Q: What does hybrid DFT (HSE06) give for the (Hf_Si–N_O) defect complex in alpha-quartz silica (P3₂21) (minimum-energy configuration at every charge state) (remark: the supercell may bias an open shell's anisotropy; not checked against measurements)?
A: The lowest of the three principal elastic dipole components, charge +1, Fermi level pinned to the VBM (positive = lattice dilation) is -7.9 eV, the intermediate principal component of the defect elastic dipole in charge state +1, Fermi energy at the valence-band maximum, positive for a defect that expands the host is 1.6 eV and the highest principal component of the elastic dipole tensor, P_max (charge state +1, Fermi level at the valence band maximum, positive for expansion of the host) is 12.5 eV.

Task: estimate the hybrid DFT (HSE06) result for the Pdᵢ defect in alpha-alumina (R3̄c) (at the energy minimum of the migration path) (remark: the supercell may bias an open shell's anisotropy; not checked against measurements).
Answer: lowest of the three principal elastic dipole components, charge +2, Fermi level pinned to the VBM (positive = lattice dilation) 18.8 eV, intermediate principal component of the defect elastic dipole in charge state +2, Fermi energy at the valence-band maximum, positive for a defect that expands the host 18.8 eV and highest principal component of the elastic dipole tensor, P_max (charge state +2, Fermi level at the valence band maximum, positive for expansion of the host) 45.8 eV